Calculated properties

GaB3N2P2 [Cm], neutral P vacancy (next to 2 B), 32-atom cell by MS-B86bl → density of states within about 0.4 eV of the Fermi level 0.141 states/eV per atom
trigonal Zr6VSb2 [P31m], substitutional Pb on the Sb site, substituted fraction x = 1/6 by HSE03 → density of states within about 0.4 eV of the Fermi level 0.696 states/eV per atom
orthorhombic CaPdPtGe2 [Cmme] by GGA-PBEsol → density of states within about 0.4 eV of the Fermi level 0.481 states/eV per atom
SnGe2 [Pmm2], neutral F interstitial, 24-atom cell by BEEF-vdW → density of states within about 0.4 eV of the Fermi level 0.136 states/eV per atom
L10 VIr by LDA → density of states within about 0.4 eV of the Fermi level 1.100 states/eV per atom
tetragonal Mg3HfZr12 [P4/mmm], neutral interstitial Hf, 32-atom supercell by optB86b-vdW → density of states within about 0.4 eV of the Fermi level 1.174 states/eV per atom
Mn2FeB2 [P4/mbm], neutral Mn vacancy, 40-atom cell by GGA-PBEsol → density of states within about 0.4 eV of the Fermi level 0.817 states/eV per atom, spin polarisation near the Fermi level 13.08 %, net spin moment of the cell 32.24 μB, largest spin moment on one atom 1.600 μB
orthorhombic Ta3Ir5 [Cmmm], neutral vacant Ir site (site 1 of 3), 32-atom supercell by r²SCAN → density of states within about 0.4 eV of the Fermi level 0.618 states/eV per atom
GdRhSi [Pnma] by GGA-PBEsol → density of states within about 0.4 eV of the Fermi level 0.566 states/eV per atom, spin polarisation near the Fermi level -9.43 %, shear modulus (Hill average) 59.83 GPa, Young's modulus (Hill average) 155.2 GPa, largest spin moment on one atom 7.020 μB, Poisson's ratio (Hill average) 0.297
hexagonal Mg2Cu3Zn [P63/mmc], substitutional Al on the Zn site, substituted fraction x = 1/6 by GGA-PBEsol → density of states within about 0.4 eV of the Fermi level 0.332 states/eV per atom
cubic ScHfMo4 [F-43m], neutral vacant Sc site, 24-atom supercell by HSE → density of states within about 0.4 eV of the Fermi level 0.775 states/eV per atom
tetragonal La6Sn3O2 [I4/mmm] by WC → density of states within about 0.4 eV of the Fermi level 0.583 states/eV per atom
Sn2GeSi [Ama2], neutral Ge vacancy, 32-atom cell by r²SCAN → density of states within about 0.4 eV of the Fermi level 0.161 states/eV per atom
TiVNi2Si2Ge2 [Fmmm] by WC → density of states within about 0.4 eV of the Fermi level 0.635 states/eV per atom
MgZn3Ga2 [Immm], In substituting for Mg, 1 in 6 by r²SCAN+rVV10 → density of states within about 0.4 eV of the Fermi level 0.274 states/eV per atom
CsCu4S3 [P4/mmm], Co substituting for Cu, 1 in 16 by HSEsol → density of states within about 0.4 eV of the Fermi level 0.288 states/eV per atom, spin polarisation near the Fermi level 23.61 %, net spin moment of the cell 0.992 μB, largest spin moment on one atom 2.408 μB